First-principles data

| compound | case | functional | remark | result |
|---|---|---|---|---|
| the product complex of the gas-phase abstraction WF6 + CH3 → WF5 + CH3F | doublet | PBE0-D3(BJ)//ωB97X-D3(BJ) | not checked against measurements; strong spin-orbit coupling is left out | enthalpy at 298 K with respect to the infinitely separated reactants -19.5 kJ mol⁻¹ |
| sphalerite-type AlN with Sc occupying 45.8% of the cation sublattice | σ = 0, single SQS configuration, Al26Sc22N48 | HSE06 on r2SCAN+rVV10 geometries | not checked against measurements | energy difference from the wurtzite phase, E − E_wurtzite 130.9 meV per formula unit |
| reaction Ru(tmm)* + O* → Ru* + CH2C(CH2)CH2O* on Ru(10-11) | tmm: trimethylenemethane | rev-vdW-DF2 | this method missed its lab check; the saddle is only one stage's, and another may be higher; DFT didn't follow the whole path | activation barrier with respect to the separately adsorbed reactants 2.18 eV |
| H_i near the a-HfO2/a-In3GaZn2O8 interface | depth 2.9 Å from interface 2 into amorphous HfO2, bonded to 1 O (charge +1), to 2 Hf + 1 Zn (charge -1), E_F at VBM(a-In3GaZn2O8), relative to gas-phase H2 molecules | DFT-r2SCAN | one site in one model; not checked against measurements | formation energy of the +1 charge state -1.87 eV |
| a-InGaZnO4 (cooling rate 3 K/ps) | Zn atom (bonded to 4 O; 1.87 Å from the defect) at an O vacancy (charge 0; the missing O was bonded to 1 Ga and 2 Zn; nearest metals Ga at 1.4 Å, Zn at 1.8 Å, Zn at 1.9 Å, Ga at 2.9 Å and Ga at 3.0 Å) | LAK on r2SCAN geometries | such values missed their lab check; a learned potential made the glass | ⁶⁷Zn quadrupolar coupling constant C_Q -12.4 MHz |
| vacancy-compensated La-doped Pca2₁ ZrO2, La on 6.25% of cation sites and vacancies on 1.56% of O sites | (111) film, -2% biaxial strain, Zr30La2O63 SQS cell, single domain, axis 1 = long axis, axis 3 ∥ P (fluorite reference) | r2SCAN+rVV10 | not checked against measurements | elastic modulus C11 377 GPa; elastic modulus C22 358 GPa; elastic modulus C33 363 GPa; elastic modulus C23 123 GPa; elastic modulus C13 127 GPa; elastic modulus C12 155 GPa |
| clean RuAl(110) slab | surface Al atom (bonded to 6 Ru and 3 Al, and to Ta of the adsorbate; 0.1 Å below the adsorbate-free surface's top heavy atom) beside reacted Ta(NMe2)5 (split into C8H24N4Ta (on Al and Ru), C2H5N (on Al and Ru) and H (on Ru)), adsorbate coverage of 1.00 per nm² | PBEsol ΔSCF on r2SCAN+rVV10 geometries | its lab check passed, but had no case like this; other products may be lower | XPS chemical shift of Al 2p3/2 from the substrate component 0.14 eV |
| H-terminated Ge(111) (one H per surface Ge atom) | etch step (*Ge)3GeH + CF2(g) → (*Ge)2GeH-CF2-*Ge (CF2 inserting into the Ge-Ge back bond), simulation cell of 1.25 nm² | rev-vdW-DF2//r2SCAN+rVV10 | r2SCAN+rVV10 missed its lab check on barriers | E_a (from the adsorbed state) 0.53 eV; transition-state energy minus the sum of the isolated reactant energies 0.39 eV; backward barrier 1.22 eV; effective barrier (largest energy rise from an earlier to a later state along the pathway) 0.53 eV |